Computed values

Within r2SCAN meta-GGA, ZnAu2Ag2Cu (space group Pmc2_1, no. 26) is found to have a mean Bader basin volume (Cu) of 12.1 Å³, a mean Bader basin volume (Ag) of 16.1 Å³, a mean Bader basin volume (Au) of 19.4 Å³ and a mean Bader basin volume (Zn) of 11.9 Å³. Within r2SCAN meta-GGA, Ru2Y7Te2 (space group Imm2, no. 44) is found to have a net spin moment (with spin-orbit coupling) of 1.66 μB per formula unit. Ba3Rh2Sn2 (space group Pbcm) was studied in r2SCAN meta-GGA, where its field gradient Vzz (Rh) equals -8.10 ×10²¹ V/m² and its field gradient's asymmetry (Rh) equals 0.69. ordered Mg0.25Cd0.5Zn0.25Se (space group I-4, no. 82) was studied in r2SCAN+rVV10, where its elastic constant (C16) equals -0.1 GPa. AgPdSr2P2 (space group P-6m2, no. 187) was studied in r2SCAN meta-GGA, where its states at the Fermi level per eV per atom of its element (Sr 4d) equals 0.096, its states at the Fermi level per eV per atom of its element (Pd 4d) equals 0.23, its states at the Fermi level per eV per atom of its element (Ag 4d) equals 0.079 and its states at the Fermi level per eV per atom of its element (P 3p) equals 0.30. Within r2SCAN+rVV10, Cs2TlAgBr4 (space group Cmcm) is found to have a calculated band gap of 3.0 eV. Within r2SCAN meta-GGA, Fe5NiPt2 (space group Pbam) is found to have a magnetisation of 1.86 T and a spin polarisation at Fermi level of -61 %. ZrPtZn (space group Cmcm) was studied in r2SCAN meta-GGA, where its permittivity at 633 nm (ε1) equals -1.2 and its permittivity at 633 nm (ε2) equals 19. zinc ultraphosphate (space group P-1, no. 2) was studied in r2SCAN meta-GGA, where its hole mass (at 15° from the normal to the ab plane) equals 2.7 m_e and its hole mass (at 11° from [1−10]) equals 4.6 m_e. UTlH2Cl8 (space group P-1, no. 2) was studied in r2SCAN+rVV10, where its magnetisation equals 0.035 T. Within r2SCAN+U, TaCoFrO2F4 (space group C2, no. 5) is found to have a distance to the next valence band of its spin of 0.00 eV. Within r2SCAN meta-GGA, PtNi8Co6 (space group R-3, no. 148) is found to have an energy of formation of 0.0 eV per atom. Ga3AgZr3 (space group C2/m, no. 12) was studied in r2SCAN meta-GGA, where its mean Bader charge (Zr) equals 1.37 e, its mean Bader charge (Ag) equals -0.88 e and its mean Bader charge (Ga) equals -1.08 e. Within r2SCAN+rVV10, mercury(II) cyanamide (space group P2_1/c, no. 14) is found to have a bulk modulus of 44 GPa. ZnPd6Ba2B (space group R-3m, no. 166) was studied in r2SCAN meta-GGA, where its reflectance (450 nm) equals 50 %, its reflectance (550 nm) equals 53 %, its reflectance (633 nm) equals 54 % and its reflectance (650 nm) equals 52 %. Within r2SCAN+rVV10, C12H13NO8 (space group P-1, no. 2) is found to have an electron mass (at 11° from c) of 2.4 m_e and an electron mass (at 19° from a) of 18 m_e.